the (011) PtLi₂O₂ surface in Immm was studied in r2SCAN, where its E_vac − E_VBM equals 3.65 eV.